At the r2SCAN level, the As_Si-C_i complex in Si (silicon) (charge state -1) (remark: such values missed their lab check; one k-point can split like atoms by about 0.3 eV; the frozen core may make Si's shifts 10 to 20% too large) shows an initial-state contribution to the Si 2p XPS binding-energy shift from the pristine crystal, averaged over 2 atoms 4.0 Å from the defect centre of -0.45 eV, a mean Si 2p BE shift vs. defect-free bulk in the initial-state approximation (2 atoms 4.5 Å from the defect centre, lower-valued of 2 groups at this distance) of -0.33 eV, an initial-state Si 2p core-level binding energy shift relative to the pristine crystal for an atom 4.5 Å from the defect center (higher value of 2 inequivalent site types at that distance) of -0.18 eV and an initial-state contribution to the Si 2p XPS binding-energy shift from the pristine crystal, averaged over 2 atoms 5.7 Å from the defect centre of -0.33 eV.